r2SCAN meta-GGA predicts that MoRu3Ga2 [P4/mmm] has a gallium 4p occupation number per atom of 2.1 and a barycentre of the filled part of the Ga 4p band referenced to the Fermi energy of -4.10 eV.
r2SCAN+rVV10 gives C14H10N2O4S [P-1] a carbon 2p occupation number per atom of 2.8, a carbon 2p band centre (filled states only, valence band top at zero) of -4.63 eV, a hydrogen 1s occupation number per atom of 0.7, a hydrogen 1s band centre (filled states only, valence band top at zero) of -5.82 eV, an oxygen 2p occupation number per atom of 4.6 and an oxygen 2p band centre (filled states only, valence band top at zero) of -3.74 eV.
r2SCAN meta-GGA gives CoPd7 [Fm-3m] a cobalt 3d occupation number per atom of 7.5, a barycentre of the filled part of the Co 3d band referenced to the Fermi energy of -2.81 eV, a palladium 4d occupation number per atom of 9.3 and a barycentre of the filled part of the Pd 4d band referenced to the Fermi energy of -2.73 eV.
r2SCAN+rVV10 predicts that Y4SiSe2 [Cmcm] has an yttrium 4d occupation number per atom of 2.1, a barycentre of the filled part of the Y 4d band referenced to the Fermi energy of -2.57 eV, a silicon 3p occupation number per atom of 3.2, a barycentre of the filled part of the Si 3p band referenced to the Fermi energy of -2.17 eV, a selenium 4p occupation number per atom of 4.5 and a barycentre of the filled part of the Se 4p band referenced to the Fermi energy of -4.99 eV.